Simulation summary

Crystal, Symmetry, Functional, Result
Ac1 Sb1, "Fm-3m, no. 225", r2SCAN+rVV10, heat of formation -1.50 eV/atom
(0 0 1) In1 Sn3 Y2 surface, "Amm2, no. 38", r2SCAN, surface energy σ 0.76 J/m²